As3CdGeIn2Sb (Cm); PBEsol; formation enthalpy -0.1 eV atom⁻¹
YPt2Al (R-3m); PET-MAD-S 1.6 (machine-learned potential); compression modulus 116 GPa
O3RuTi (R-3); HSE06; elastic stiffness constant C13 186.4 GPa; elastic stiffness constant C33 268.6 GPa; elastic stiffness constant C44 128.6 GPa; ν_H 0.336; polycrystalline longitudinal elastic wave velocity v_l 7.466 km/s; aggregate shear-wave velocity V_S 3.713 km/s
Zn2ScPd2 (C2/m); HSE12 (remark: without LO-TO splitting); highest optical phonon frequency at Γ 229 cm^-1